Computed values

r2SCAN+rVV10//rev-vdW-DF2 run on the reaction CH3CCH3* → CH3CCH2* + H* on Si/Ti-terminated C54-TiSi2(131) (axes a < b < c) (remark: the same calculation in rev-vdW-DF2 missed its lab check) finished: activation barrier from the adsorbed reactant = 0.66 eV
r2SCAN on r2SCAN+rVV10 geometries run on clean (110) surface of molybdenum, surface Mo atom (bonded to 10 Mo, and to C of the adsorbate; level with the adsorbate-free surface's top heavy atom; one of 6 alike) beside reacted InMe3 (split into CH3In (on Mo) and 2 × CH3 (on Mo)), θ = 0.89 nm⁻² (remark: other products may be lower) finished: Bader charge of Mo (ground state) = 0.11 e, Bader charge of Mo (with the core hole, counting its charge) = -0.32 e, range of the initial-state Mo 3d5/2 shifts over the like atoms (highest less lowest) = 0.08 eV
HSE06 run on Ga1 N1, fluorine on the nitrogen site, charge +1, spin 1/2, about Cs symmetry, nucleus: N with 4 Ga at 1.91 to 1.97 Å, 3.77 Å from the atom with the most spin, mean of 2 alike (remark: this charge is never the stable one) finished: principal ¹⁴N hyperfine value (smallest in size) = 6.11 MHz, principal ¹⁴N hyperfine value (middle in size) = 6.14 MHz, principal ¹⁴N hyperfine value (largest in size) = 8.31 MHz, core-polarization part of the isotropic ¹⁴N hyperfine coupling = -0.52 MHz
rev-vdW-DF2//r2SCAN+rVV10 run on GaEt3 adsorbed on Si(100)-(2×1), with one Cl on each dimer atom, molecular adsorbate, areal density 0.85 nm⁻² (remark: not checked against measurements; at best metastable, as a reacted form is lower in r2SCAN+rVV10) finished: adsorption energy (negative if bound) = -0.49 eV
harmonic transition-state theory on optB88-vdW//rev-vdW-DF2 run on Al(CH3CH(CH2)CH3)2I* → Al(CH3CH(CH2)CH3)I* + CH3CH(CH2)CH3* on the Al/Sc-terminated Al3Sc(111) surface (remark: the same calculation in rev-vdW-DF2 missed its lab check on barriers; an adsorbate has partly split) finished: log10 of the forward rate constant in s⁻¹ (200 °C) = 5.0, log10 of the forward rate constant in s⁻¹ (300 °C) = 6.3, log10 of the forward rate constant in s⁻¹ (400 °C) = 7.2
r²SCAN run on amorphous InGaZnO4 of low density (5.24 g/cm³), Ga atom (bonded to 4 O; 2.84 Å from the defect) at an O vacancy (charge +2; the missing O was bonded to 1 In, 1 Ga and 1 Zn; nearest metals In at 2.5 Å, Zn at 2.7 Å, Ga at 2.8 Å, Zn at 3.0 Å and In at 3.1 Å) (remark: such values missed their lab check; a learned potential made the glass) finished: quadrupole coupling C_Q of ⁷¹Ga = 24.8 MHz, field-gradient asymmetry η = 0.55
rev-vdW-DF2 run on one Na atom on a substrate-free 1H-NbS2 single layer with an isolated S vacancy in the upper atomic plane of S (remark: not checked against measurements) finished: barrier to pass through the sheet from where it lands (from above) = 4.27 eV, barrier to pass through the sheet from where it lands (from below) = 4.39 eV
HSE06-D3(BJ)//r2SCAN+rVV10 run on biaxially strained H-passivated Si(001)-2×1 (ε = −3.0%), neutral Sn atom on Si's site, periodic cell with a 2.22 nm² cross section (remark: its k-points omit Γ, so the gap may be too wide) finished: computed gap of the thin slab with its surface states (with Sn in the fourth atomic layer (between the dimer rows)) = 1.54 eV, highest occupied level of the slab (with Sn in the fourth atomic layer (between the dimer rows), relative to vacuum) = -5.10 eV, lowest unoccupied level of the slab (with Sn in the fourth atomic layer (between the dimer rows), relative to vacuum) = -3.56 eV, computed gap of the thin slab with its surface states (with Sn in the fourth atomic layer (under a dimer row)) = 1.54 eV, highest occupied level of the slab (with Sn in the fourth atomic layer (under a dimer row), relative to vacuum) = -5.11 eV, lowest unoccupied level of the slab (with Sn in the fourth atomic layer (under a dimer row), relative to vacuum) = -3.57 eV
PBEsol on r2SCAN+rVV10 geometries run on substrate-free HfO2 film with a thickness of 5 cation layers, cut parallel to the (111) plane of the polar Pca21 crystal, P along [001], double-sided H2O adsorption (1 per face) with 1 H⁺ removed at P+ and re-adsorbed at P−, all per 45 Å² cell (remark: not checked against measurements) finished: surface energy (mean of both faces, relative to the crystal and free H2O at 0 K) = 0.76 J/m2, energy relative to the bulk monoclinic (P21/c) phase and free H2O at 0 K = 271.9 meV per cation, energy of the crystal that it was cut from relative to the bulk monoclinic (P21/c) phase = 60.0 meV per cation, energy change from the bare film (per cell, taking up H2O, negative if favorable) = -3.736 eV
HSE06 (partly with r2SCAN force constants) + T-matrix and Boltzmann transport run on alpha-Al2O3 (R-3c), interstitial Ni, charge +2, 2 unpaired electrons, no free-carrier scattering, 1e20 defects/cm³ (remark: the same calculation in r2SCAN missed its lab check on dopants that give free carriers; the defect's scattering is probably a little low; leaves out scattering by the defect's spin or reorientation) finished: lattice thermal conductivity at 300 K (perpendicular to c) = 28.7 W/(m K), lattice thermal conductivity at 300 K (along c) = 30.0 W/(m K)
transition-state theory on optB88-vdW//r2SCAN+rVV10 run on amorphous SiO2 with 4.1 OH/nm², reaction [CHO2]* + Hf(NMe2)4 → NMe2* + [CHO2]Hf(NMe2)3 (Hf(NMe2)4 = tetrakis(dimethylamido)hafnium) at a full inhibitor layer of HCOOH (bound by HCOOH + OH* → CHO2* + H2O; 4.1 per nm²), surface cell area 1.45 nm², p = 10 Pa (remark: not checked against measurements; an unconfirmed saddle; one patch of a glass that a learned potential made; the slab has a lower form; with estimated vibrations) finished: log10 of the rate constant of the reaction from the adsorbed state in s⁻¹ (250 °C) = 1.8
r2SCAN+rVV10 run on H-covered Si0.75Ge0.25(001)-2×1, strained to the lattice of Si (−1.0%), reaction H* + H* → H2(g) (recombinative desorption) at the two atoms of one dimer (Si-H and Ge-H), 2.36 nm² cell (remark: this method missed its lab check on barriers; a higher saddle may lie on the way; one random arrangement of the alloy; other bonds change too; the surface rearranged as it relaxed) finished: activation barrier = 2.27 eV, reverse barrier (from the adsorbed products) = 0.52 eV